PET-MAD-S 1.6 (machine-learned potential) gives the point defect Te_{In}× in In2TeSe [R-3m] (vs. pure elements, 28 atoms/cell) an energy of formation of 1.2 eV.
DFT-r2SCAN predicts that a neutral Mg-on-In antisite (next to 4 In and 8 Mg) in Mg4In3Ga2 [C2/m] (36-atom cell, from the pure elements) has an energy of formation of 0.2 eV.
DFT-PBEsol gives the point defect v_{Te}× (4-fold site) in CdLaCsTe3 [Cmcm] (vs. pure elements, 36 atoms/cell) an energy of formation of 2.5 eV.
MACE-MPA-0 (machine-learned potential) predicts that the point defect v_{Sb}× (4-fold site) in InRh4Ca2Sb3 [P-4m2] (vs. pure elements, 30 atoms/cell) has an energy of formation of 2.0 eV.
DFT-HSE06 predicts that the point defect B_{i}× in ZnPtSc [Cmcm] (vs. pure elements, 36 atoms/cell) (remark: doubtful: it includes the strain energy of another functional's geometry) has an energy of formation of 1.8 eV.
DFT (LDA) gives the point defect v_{P}× (site 4 of 5) in Al3In3P5As [P1] (vs. pure elements, 24 atoms/cell) (remark: doubtful: it includes the strain energy of another functional's geometry) an energy of formation of 3.2 eV.
DFT-PBEsol gives the point defect S_{i}× in AuScBaS3 [Cmcm] (vs. pure elements, 36 atoms/cell) an energy of formation of 1.2 eV.
DFT-HSE06 gives the point defect W_{Te}× (site 6 of 7) in V3WSeTe7 [R3m] (vs. pure elements, 36 atoms/cell) (remark: doubtful: it includes the strain energy of another functional's geometry) an energy of formation of 3.9 eV.
DFT-PBEsol gives the point defect v_{Hf}× in TiHfGe [P4/nmm] (vs. pure elements, 24 atoms/cell) an energy of formation of 4.1 eV.
PET-MAD-S 1.6 (machine-learned potential) predicts that the point defect v_{Pt}× (7-fold site) in Ag2Pt7La3 [C2/m] (vs. pure elements, 36 atoms/cell) has an energy of formation of 1.8 eV.
r2SCAN+rVV10 predicts that the point defect Mo_{Ni}× in MoNiF6 [R-3] (vs. pure elements, 32 atoms/cell) has an energy of formation of -0.1 eV.
DFT-PBEsol predicts that the point defect v_{Sn}× in PtSn3S7Te [R3m] (vs. pure elements, 24 atoms/cell) has an energy of formation of 1.9 eV.